First-principles data

an isolated pair of neutral H and In atoms, lowest electronic state found, relative to the separate atoms by scalar-relativistic MP2 (remark: not checked against measurements) -> two-body interaction energy at 0.25 Å separation 647.4 eV, two-body interaction energy at 0.3 Å separation 440.2 eV, two-body interaction energy at 0.35 Å separation 305.5 eV, two-body interaction energy at 0.4 Å separation 215.7 eV, two-body interaction energy at 0.45 Å separation 155.1 eV, two-body interaction energy at 0.5 Å separation 113.6 eV
single gas-phase pair of neutral Ne and Ca atoms, lowest state found, E(AB) − E(A) − E(B) by scalar-relativistic PBE0 (remark: not checked against measurements) -> two-body interaction energy at 2.6 Å separation 0.237 eV, two-body interaction energy at 2.8 Å separation 0.163 eV, two-body interaction energy at 3 Å separation 0.109 eV, two-body interaction energy at 3.25 Å separation 0.061 eV, two-body interaction energy at 3.5 Å separation 0.031 eV
single gas-phase pair of neutral Kr and Bi atoms, lowest state found, E(AB) − E(A) − E(B) by scalar-relativistic MP2 (remark: not checked against measurements) -> two-body interaction energy at 0.45 Å separation 4972.3 eV, two-body interaction energy at 0.5 Å separation 3551.3 eV, two-body interaction energy at 0.6 Å separation 1944.8 eV, two-body interaction energy at 0.7 Å separation 1149.7 eV, two-body interaction energy at 0.8 Å separation 703.9 eV, two-body interaction energy at 0.9 Å separation 439.2 eV
single gas-phase pair of neutral Cr and Tl atoms, lowest state found, E(AB) − E(A) − E(B) by scalar-relativistic r2SCAN (remark: not checked against measurements; lacks spin-orbit coupling, which matters here) -> two-body interaction energy at 1.6 Å separation 16.53 eV, two-body interaction energy at 1.8 Å separation 6.939 eV, two-body interaction energy at 2 Å separation 2.557 eV, two-body interaction energy at 2.2 Å separation 0.607 eV, two-body interaction energy at 2.4 Å separation -0.351 eV, two-body interaction energy at 2.6 Å separation -0.813 eV
single gas-phase pair of neutral N and Mg atoms, lowest state found, E(AB) − E(A) − E(B) by scalar-relativistic MP2 (remark: not checked against measurements) -> two-body interaction energy at 0.3 Å separation 918.6 eV, two-body interaction energy at 0.35 Å separation 641.4 eV, two-body interaction energy at 0.4 Å separation 455.5 eV, two-body interaction energy at 0.45 Å separation 328.4 eV, two-body interaction energy at 0.5 Å separation 240.6 eV, two-body interaction energy at 0.6 Å separation 135.8 eV
single gas-phase pair of neutral Cr and Cs atoms, lowest state found, E(AB) − E(A) − E(B) by scalar-relativistic Hartree-Fock (remark: not checked against measurements) -> two-body interaction energy at 1.3 Å separation 58.20 eV, two-body interaction energy at 1.4 Å separation 40.54 eV, two-body interaction energy at 1.5 Å separation 28.77 eV, two-body interaction energy at 1.6 Å separation 20.74 eV, two-body interaction energy at 1.8 Å separation 10.98 eV, two-body interaction energy at 2 Å separation 6.015 eV
an isolated pair of neutral Ar and W atoms, lowest electronic state found, relative to the separate atoms by scalar-relativistic MP2 (remark: not checked against measurements; lacks spin-orbit coupling, which matters here) -> two-body interaction energy at 1.6 Å separation 12.19 eV, two-body interaction energy at 1.8 Å separation 5.542 eV, two-body interaction energy at 2 Å separation 2.797 eV, two-body interaction energy at 2.2 Å separation 1.482 eV, two-body interaction energy at 2.4 Å separation 0.755 eV, two-body interaction energy at 2.6 Å separation 0.394 eV
single gas-phase pair of neutral Si and Lu atoms, lowest state found, E(AB) − E(A) − E(B) by scalar-relativistic LDA (remark: not checked against measurements) -> two-body interaction energy at 2 Å separation -1.080 eV, two-body interaction energy at 2.2 Å separation -2.599 eV
an isolated pair of neutral Li and Nb atoms, lowest electronic state found, relative to the separate atoms by scalar-relativistic ωB97M-V (remark: not checked against measurements) -> two-body interaction energy at 0.8 Å separation 66.96 eV, two-body interaction energy at 0.9 Å separation 42.80 eV, two-body interaction energy at 1 Å separation 27.28 eV, two-body interaction energy at 1.1 Å separation 17.36 eV, two-body interaction energy at 1.2 Å separation 11.13 eV, two-body interaction energy at 1.3 Å separation 7.278 eV
an isolated pair of neutral Cu and Xe atoms, lowest electronic state found, relative to the separate atoms by scalar-relativistic r2SCAN (remark: not checked against measurements) -> two-body interaction energy at 2.2 Å separation 0.516 eV, two-body interaction energy at 2.4 Å separation 0.084 eV, two-body interaction energy at 2.6 Å separation -0.054 eV
single gas-phase pair of neutral B and Nb atoms, lowest state found, E(AB) − E(A) − E(B) by scalar-relativistic MP2 (remark: not checked against measurements) -> two-body interaction energy at 0.4 Å separation 856.1 eV, two-body interaction energy at 0.45 Å separation 618.4 eV, two-body interaction energy at 0.5 Å separation 457.9 eV, two-body interaction energy at 0.6 Å separation 266.0 eV, two-body interaction energy at 0.7 Å separation 160.1 eV, two-body interaction energy at 0.8 Å separation 95.89 eV
single gas-phase pair of neutral S and Y atoms, lowest state found, E(AB) − E(A) − E(B) by scalar-relativistic MP2 (remark: not checked against measurements) -> two-body interaction energy at 1.1 Å separation 78.28 eV, two-body interaction energy at 1.3 Å separation 33.25 eV, two-body interaction energy at 1.4 Å separation 21.03 eV, two-body interaction energy at 1.5 Å separation 12.49 eV, two-body interaction energy at 1.6 Å separation 6.244 eV, two-body interaction energy at 1.8 Å separation -1.130 eV